Computed values

## hydroxylated α-cristobalite SiO₂(101) (single silanols, 4.9 OH/nm²), band of the umbrella of CH3 bonded to Si (3 modes per cell) at the reacting site before the step O-SiMe3* + WF6 → O-WF5* + SiMe3F (earlier: SiMe3(NMe2) binds at O-H and loses NMe2 as HNMe2), computational cell 1.6 nm² in area
GGA-PBEsol results
remark: such values missed their lab check in r2SCAN+rVV10
harmonic freq. (intensity-weighted avg.): 1216 cm^-1